Simulation summary

formula & case & theory & remark & adsorption energy (negative if bound) [eV] \\
\hline
PhSH adsorbed on β-Si3N4(0001) with 6.0 F and 6.0 NH per nm² & associative (non-dissociative) adsorption at 0.67 nm⁻² & HSE06-D3//r²SCAN+rVV10 & not checked against measurements & -0.63 \\